First-principles data

compound  symmetry  theory  remark  energy of mixing from Sc3RhNi2Ge3 and Sc3RhNi2Si3 in the Amm2 structure [meV/atom]
Sc₃RhNi₂SiGe₂  Amm2  LAK  doubtful: it includes the strain energy of another functional's geometry  -14.14